crystal	system	theory	remark	result
polar Pca2₁ phase of Hf0.5Zr0.5O2 with 6.25 cat.% Si	ε_biax = -3%, (001) film, one Hf15Zr15Si2O64 SQS, monodomain, axes: 1 long, 3 along P (P = 0 in fluorite)	r²SCAN	not checked against measurements; functionals disagree widely	33 component of the piezoelectric stress tensor e 0.15 C/m2
Sr-doped polar orthorhombic ZrO2 (Pca2₁) with Sr on 3.12% of cation sites and charge-compensating vacancies on 1.56% of O sites	ε_biax = 0%, (001) film, one Zr31SrO63 SQS, monodomain, axes: 1 long, 3 along P (P = 0 in fluorite)	PBEsol	not checked against measurements	33 component of the piezoelectric stress tensor e -1.49 C/m2; 31 component of the piezoelectric stress tensor e -1.37 C/m2; 32 component of the piezoelectric stress tensor e -1.84 C/m2; 15 component of the piezoelectric stress tensor e -0.24 C/m2; 24 component of the piezoelectric stress tensor e 0.69 C/m2
cation-codoped polar orthorhombic ZrO2 containing Y (12.5% of cation sites) and Mo (6.25% of cation sites)	fully relaxed, one Zr26Y4Mo2O64 special quasirandom structure (SQS), single-domain, x_1 along the long axis and x_3 along P, with P referenced to fluorite	HSE06	not checked against measurements	33 component of the piezoelectric stress tensor e -2.02 C/m2; 31 component of the piezoelectric stress tensor e -3.03 C/m2; 32 component of the piezoelectric stress tensor e -2.17 C/m2; 15 component of the piezoelectric stress tensor e -0.43 C/m2; 24 component of the piezoelectric stress tensor e 0.38 C/m2
Pca21-phase ZrO2 doped with 12.5% La and 6.25% Ti (cation-site basis) and containing 3.12% compensating O vacancies (O-site basis)	fully relaxed, one Zr26La4Ti2O62 special quasirandom structure (SQS), single-domain, x_1 along the long axis and x_3 along P, with P referenced to fluorite	r2SCAN+rVV10	not checked against measurements; the polar phase is strongly distorted; functionals disagree widely	33 component of the piezoelectric stress tensor e -0.15 C/m2
In-doped polar orthorhombic ZrO2 (Pca2₁) with In on 6.25% of cation sites and charge-compensating vacancies on 1.56% of O sites	ε_biax = +2%, (111) film, one Zr30In2O63 SQS, monodomain, axes: 1 long, 3 along P (P = 0 in fluorite)	PBEsol	not checked against measurements	33 component of the piezoelectric stress tensor e -1.35 C/m2; 31 component of the piezoelectric stress tensor e -2.19 C/m2; 32 component of the piezoelectric stress tensor e -1.85 C/m2; 15 component of the piezoelectric stress tensor e -0.31 C/m2; 24 component of the piezoelectric stress tensor e 0.73 C/m2
Ba-doped polar orthorhombic ZrO2 (Pca2₁) with Ba on 3.12% of cation sites and charge-compensating vacancies on 1.56% of O sites	ε_biax = +3%, (111) film, one Zr31BaO63 SQS, monodomain, axes: 1 long, 3 along P (P = 0 in fluorite)	r2SCAN+rVV10	not checked against measurements	33 component of the piezoelectric stress tensor e -1.86 C/m2; 31 component of the piezoelectric stress tensor e -3.31 C/m2; 32 component of the piezoelectric stress tensor e -2.71 C/m2; 15 component of the piezoelectric stress tensor e -0.52 C/m2; 24 component of the piezoelectric stress tensor e 0.62 C/m2
Be/Zr co-substituted wurtzite AlN with cation-site fractions of 16.7% Be and 16.7% Zr	stress-free, Al32Be8Zr8N48 SQS supercell, one configuration, monodomain	HSE06	not checked against measurements	33 component of the piezoelectric stress tensor e 2.45 C/m2; 31 component of the piezoelectric stress tensor e -0.48 C/m2; 15 component of the piezoelectric stress tensor e -0.12 C/m2; thin-film piezoelectric stress constant e31,f (clamped) -1.66 C/m2
Li/Si co-substituted wurtzite AlN with cation-site fractions of 8.33% Li and 16.7% Si	stress-free, Al36Si8Li4N48 SQS supercell, one configuration, monodomain	LDA	not checked against measurements	33 component of the piezoelectric stress tensor e 1.53 C/m2; 31 component of the piezoelectric stress tensor e -0.58 C/m2; 15 component of the piezoelectric stress tensor e -0.34 C/m2; thin-film piezoelectric stress constant e31,f (clamped) -1.02 C/m2
GaN (wurtzite), La content 16.7% of cation sites	(0001) film, +2% biaxial strain, one Ga40La8N48 SQS, single-domain	LDA	not checked against measurements	33 component of the piezoelectric stress tensor e 1.28 C/m2; 31 component of the piezoelectric stress tensor e -0.43 C/m2; 15 component of the piezoelectric stress tensor e -0.36 C/m2; thin-film piezoelectric stress constant e31,f (clamped) -0.89 C/m2
Ho-doped polar orthorhombic Hf0.5Zr0.5O2 (Pca2₁) with Ho on 6.25% of cation sites and charge-compensating vacancies on 1.56% of O sites	fully relaxed, one Hf15Zr15Ho2O63 special quasirandom structure (SQS), single-domain, x_1 along the long axis and x_3 along P, with P referenced to fluorite	r2SCAN+rVV10	not checked against measurements	33 component of the piezoelectric stress tensor e -1.43 C/m2; 31 component of the piezoelectric stress tensor e -1.29 C/m2; 32 component of the piezoelectric stress tensor e -1.58 C/m2; 15 component of the piezoelectric stress tensor e -0.18 C/m2; 24 component of the piezoelectric stress tensor e 0.65 C/m2
wurtzite GaN with Lu on 33.3% of the cation sites	(0001) film at +3% biaxial strain, one quasi-random Ga32Lu16N48 cell, single domain	LDA	not checked against measurements	33 component of the piezoelectric stress tensor e 2.66 C/m2; 31 component of the piezoelectric stress tensor e -0.52 C/m2; 15 component of the piezoelectric stress tensor e -0.14 C/m2; thin-film piezoelectric stress constant e31,f (clamped) -2.12 C/m2
wurtzite-phase AlN in which 12.5% of the cations are replaced by magnesium and 12.5% by hafnium, with the substituents filling neighboring basal cation layers one by one	Al36Mg6Hf6N48 periodic cell, no epitaxial constraint, relaxed lattice, free of domain walls	LDA	not checked against measurements	33 component of the piezoelectric stress tensor e 1.44 C/m2; 31 component of the piezoelectric stress tensor e -0.51 C/m2; 15 component of the piezoelectric stress tensor e -0.45 C/m2; thin-film piezoelectric stress constant e31,f (clamped) -1.06 C/m2